First-principles data

* Al_Ti substitutional defect at the Σ5 (310)[001] STGB in B1-type TiN, most stable solute configuration, Γ = 1/0.57 atoms/nm²: r2SCAN meta-GGA distance from the Al solute to the nearest N atom 1.97 Å, Bader partial charge of the Al impurity atom 2.54 e, Voronoi volume of the Al solute 8.7 Å³